- Ti4MoAl3 in Cm, neutral Ti antisite on the Al site (Ti_Al) (next to 3 Al, 2 Mo and 7 Ti), 32-site supercell: r²SCAN mean radial shift ⟨Δr⟩ of the defect's first neighbours (negative if inward) 0.008 Å, maximum change in position of a host atom 0.066 Å
- Co3Cu3Al8 in P-1, neutral Cu-on-Al antisite (site 1 of 4), 28-atom cell: r²SCAN mean radial shift ⟨Δr⟩ of the defect's first neighbours (negative if inward) -0.021 Å, maximum change in position of a host atom 0.114 Å
- TlCuF3 in I4/mcm, neutral Cu monovacancy (V_Cu), 30-site supercell: r²SCAN mean radial shift ⟨Δr⟩ of the defect's first neighbours (negative if inward) 0.379 Å, maximum change in position of a host atom 0.579 Å
- Sc2Bi3SbTe9 in P1, neutral Bi vacancy (site 1 of 3), 30-atom cell: r²SCAN+D3(BJ) mean radial shift ⟨Δr⟩ of the defect's first neighbours (negative if inward) 0.083 Å, maximum change in position of a host atom 0.684 Å
- Hf2ZrPd9 in P4/mmm, neutral Zr antisite on the Hf site (Zr_Hf), 24-site supercell: r²SCAN mean radial shift ⟨Δr⟩ of the defect's first neighbours (negative if inward) 0.005 Å, maximum change in position of a host atom 0.008 Å
- Au5Ag7 in Pmm2, neutral Ag monovacancy (V_Ag) (site 2 of 5), 36-site supercell: r²SCAN mean radial shift ⟨Δr⟩ of the defect's first neighbours (negative if inward) -0.042 Å, maximum change in position of a host atom 0.064 Å
- CuSnBi in F-43m, neutral Bi antisite on the Cu site (Bi_Cu), 24-site supercell: r²SCAN mean radial shift ⟨Δr⟩ of the defect's first neighbours (negative if inward) 0.234 Å, maximum change in position of a host atom 0.248 Å
- TaRhZn2 in P4mm, neutral Zn antisite on the Rh site (Zn_Rh), 32-site supercell: r²SCAN mean radial shift ⟨Δr⟩ of the defect's first neighbours (negative if inward) 0.025 Å, maximum change in position of a host atom 0.095 Å
- CaTa2O6 in C2/m, neutral Ca vacancy, 36-atom cell: HSE06 mean radial shift ⟨Δr⟩ of the defect's first neighbours (negative if inward) 0.227 Å, maximum change in position of a host atom 0.311 Å
- Mg2RhBiO6 in R3, neutral Mg monovacancy (V_Mg) (site 2 of 2), 40-site supercell: r²SCAN mean radial shift ⟨Δr⟩ of the defect's first neighbours (negative if inward) 0.134 Å, maximum change in position of a host atom 0.173 Å
- In2Ga5AlP8 in P3m1, neutral P vacancy (site 3 of 8), 48-atom cell: r²SCAN mean radial shift ⟨Δr⟩ of the defect's first neighbours (negative if inward) -0.291 Å, maximum change in position of a host atom 0.338 Å
- NbMnAs in P-62m, neutral Mn vacancy, 27-atom cell: r²SCAN (remark: not the ground state) mean radial shift ⟨Δr⟩ of the defect's first neighbours (negative if inward) -0.179 Å, maximum change in position of a host atom 0.239 Å
- TaWV2S8 in P3m1, neutral S monovacancy (v_S) (site 4 of 8), 36-site supercell: rev-vdW-DF2 mean radial shift ⟨Δr⟩ of the defect's first neighbours (negative if inward) -0.015 Å, maximum change in position of a host atom 0.024 Å
- Ti4TaNb3C8 in C2/m, neutral Nb vacancy (site 1 of 2), 48-atom cell: r²SCAN mean radial shift ⟨Δr⟩ of the defect's first neighbours (negative if inward) 0.063 Å, maximum change in position of a host atom 0.087 Å
- Hg2Zn5Se2Te5 in P1, neutral Zn monovacancy (V_Zn) (site 5 of 5), 28-site supercell: r²SCAN mean radial shift ⟨Δr⟩ of the defect's first neighbours (negative if inward) -0.047 Å, maximum change in position of a host atom 0.245 Å
- MnCo2Ga3 in P4/mmm, neutral Mn monovacancy (V_Mn), 24-site supercell: r²SCAN (remark: doubtful) mean radial shift ⟨Δr⟩ of the defect's first neighbours (negative if inward) -0.026 Å, maximum change in position of a host atom 0.043 Å
- SrCaPd4In2 in P-6m2, neutral In-on-Ca antisite, 32-atom cell: r²SCAN mean radial shift ⟨Δr⟩ of the defect's first neighbours (negative if inward) -0.062 Å, maximum change in position of a host atom 0.168 Å
- Mg2SnGeN4 in Pc, neutral N vacancy (site 2 of 4), 32-atom cell: PBEsol mean radial shift ⟨Δr⟩ of the defect's first neighbours (negative if inward) 0.008 Å, maximum change in position of a host atom 0.177 Å
- Y3CuAl3Ge2 in P31m, neutral Y monovacancy (V_Y), 27-site supercell: r²SCAN mean radial shift ⟨Δr⟩ of the defect's first neighbours (negative if inward) -0.037 Å, maximum change in position of a host atom 0.081 Å
- Sc6Al2CN in Fm-3m, neutral Al monovacancy (V_Al), 40-site supercell: r²SCAN mean radial shift ⟨Δr⟩ of the defect's first neighbours (negative if inward) 0.053 Å, maximum change in position of a host atom 0.053 Å
- SrIr4Zn8 in C2/m, neutral Ir vacancy, 26-atom cell: r²SCAN mean radial shift ⟨Δr⟩ of the defect's first neighbours (negative if inward) 0.019 Å, maximum change in position of a host atom 0.157 Å
- TlPdF3 in Pm-3m, neutral F monovacancy (V_F), 40-site supercell: r²SCAN mean radial shift ⟨Δr⟩ of the defect's first neighbours (negative if inward) -0.262 Å, maximum change in position of a host atom 0.262 Å
- Ta3Mn in Pm-3n, neutral Mn monovacancy (V_Mn), 32-site supercell: r²SCAN mean radial shift ⟨Δr⟩ of the defect's first neighbours (negative if inward) 0.060 Å, maximum change in position of a host atom 0.068 Å
- Sc6Ag5Bi in Immm, neutral Sc monovacancy (V_Sc) (next to 7 Ag, 1 Bi and 6 Sc), 24-site supercell: r²SCAN mean radial shift ⟨Δr⟩ of the defect's first neighbours (negative if inward) 0.032 Å, maximum change in position of a host atom 0.713 Å